Computed values

formula & symmetry & method & result \\
\hline
C$_{16}$H$_{13}$NO$_{7}$Zn & P$\bar{1}$, no. 2 & r2SCAN+rVV10 & electron m* at 5° relative to the c axis 3.8 m₀; electron mass 10° off the [1$\bar{1}$0] direction 15 m₀; electron mass 8° off the [110] direction 33 m₀ \\
NpNa$_{2}$SbTe$_{4}$ & P2/m, no. 10 & r2SCAN+rVV10 & effective electron mass in the b direction 0.15 m₀; conduction-band effective mass along a 0.31 m₀; m$_{e}$* (⊥ ab) 0.60 m₀ \\
MnYFrSe$_{3}$ & Cmcm, no. 63 & r2SCAN+rVV10 & electron effective mass along [001] 1.4 m₀; conduction-band effective mass along a 1.9 m₀; effective electron mass in the b direction 26 m₀ \\
C$_{28}$H$_{24}$N$_{6}$NiO$_{4}$S$_{4}$ & P$\bar{1}$, no. 2 & r2SCAN+rVV10 & electron m* at 20° relative to the c axis 3.9 m₀; effective electron mass at 20° to the b* axis 6.8 m₀ \\
Ba$_{3}$P$_{2}$Se$_{8}$ & P2$_{1}$/c, no. 14 & r2SCAN+rVV10 & electron effective mass along [001] 0.50 m₀; effective electron mass in the b direction 0.80 m₀; conduction-band effective mass along a 2.0 m₀ \\
Ga$_{3}$Pb$_{3}$Ge$_{2}$SbO$_{14}$ & P321, no. 150 & DFT-r2SCAN & m$_{e}$* in the ab plane 0.49 m₀; electron effective mass along [001] 0.66 m₀ \\
C$_{14}$H$_{11}$ClO$_{2}$ & P$\bar{1}$, no. 2 & r2SCAN+rVV10 & effective mass of electrons in the [10$\bar{1}$] direction 2.8 m₀ \\
Ba2ErBiO6 & C2/m & DFT-r2SCAN & effective electron mass in the b direction 0.44 m₀; electron m* at 3° relative to the c axis 0.46 m₀; electron effective mass at 3° from the normal to the bc plane 0.49 m₀ \\
Pb$_{6}$WO$_{12}$B$_{2}$ & Cmcm, no. 63 & r2SCAN+rVV10 & electron effective mass along [001] 0.59 m₀; effective electron mass in the b direction 0.79 m₀; conduction-band effective mass along a 0.86 m₀ \\
CsMoO$_{6}$P & Fddd, no. 70 & DFT-r2SCAN & conduction-band effective mass along a 3.3 m₀; electron effective mass along [001] 9.6 m₀ \\
C$_{2}$H$_{6}$BaN$_{4}$O$_{5}$ & P2$_{1}$/c, no. 14 & r2SCAN+rVV10 & electron effective mass at 27° from the normal to the bc plane 35 m₀ \\
TiNiCa$_{2}$O$_{6}$ & R$\bar{3}$, no. 148 & r2SCAN+U & m$_{e}$* in the ab plane 0.55 m₀; electron effective mass along [001] 0.62 m₀ \\
Al$_{2}$K$_{3}$Sb$_{3}$ & Cmcm, no. 63 & r2SCAN+rVV10 & electron effective mass along [001] 0.33 m₀; conduction-band effective mass along a 0.53 m₀; effective electron mass in the b direction 2.7 m₀ \\
SrPuN2 & P63/mmc & DFT-r2SCAN & m$_{e}$* in the ab plane 2.4 m₀; electron effective mass along [001] 1.1 m₀ \\
BaTcP$_{2}$O$_{8}$ & C2/m, no. 12 & DFT-r2SCAN & conduction-band effective mass along a 12 m₀; effective electron mass in the b direction 22 m₀; m$_{e}$* (⊥ ab) 40 m₀ \\
MgGe4V2O12 & P1 & r2SCAN+U & electron mass 18° off the [11$\bar{1}$] direction 6.4 m₀; electron mass 12° off the [1$\bar{1}$$\bar{1}$] direction 20 m₀ \\
Ag2ZrF6 & P21/c & DFT-r2SCAN & electron effective mass at 6° from the normal to the bc plane 0.58 m₀; effective electron mass in the b direction 0.63 m₀; electron m* at 6° relative to the c axis 0.66 m₀ \\
TlCu(CO$_{3}$)(OH) & P6$_{3}$/m, no. 176 & r2SCAN+rVV10 & electron effective mass along [001] 17 m₀ \\
Y6MgSi2S14 & P3 & DFT-r2SCAN & m$_{e}$* in the ab plane 1.1 m₀; electron effective mass along [001] 0.67 m₀ \\
Ni$_{2}$Fe$_{3}$WP$_{6}$O$_{24}$ & R3, no. 146 & r2SCAN+U & m$_{e}$* in the ab plane 23 m₀; electron effective mass along [001] 13 m₀ \\
Ag4BrCl2F & Pmn21 & r2SCAN+rVV10 & conduction-band effective mass along a 0.30 m₀; electron effective mass along [001] 0.36 m₀; effective electron mass in the b direction 0.46 m₀ \\
Ag$_{2}$CsF$_{7}$ & C2/c, no. 15 & DFT-r2SCAN & electron m* at 12° relative to the a axis 3.0 m₀; conduction-band effective mass at 12° from the normal to the (001) plane 20 m₀ \\
Fe$_{2}$Sr$_{2}$O$_{5}$ & Fmmm, no. 69 & r2SCAN+U & electron effective mass along [001] 1.5 m₀; conduction-band effective mass along a 2.4 m₀; effective electron mass in the b direction 3.5 m₀ \\
AcIn$_{2}$RbCl$_{6}$ & R3, no. 146 & r2SCAN+rVV10 & m$_{e}$* in the ab plane 1.9 m₀; electron effective mass along [001] 1.3 m₀ \\